Computed values

r2SCAN+rVV10 predicts that germanium-arsenic-tellurium glass (11 at.% Ge, 16 at.% As and 73 at.% Te) (remark: a learned potential made the glass; this method failed its lab check; its conductivities tend to be low) has a k<sub>AF</sub> (T = 300 K) of 0.130 W/m·K and a thermal diffusivity α at room temperature of 0.111 mm²/s.

r2SCAN+rVV10 predicts that BN:H glass (46 at.% B, 16 at.% N and 38 at.% H, ρ = 1.966 g/cm³) (remark: a learned potential made the glass; this method failed its lab check; its conductivities tend to be low) has a k<sub>AF</sub> (T = 300 K) of 1.06 W/m·K and a thermal diffusivity α at room temperature of 0.471 mm²/s.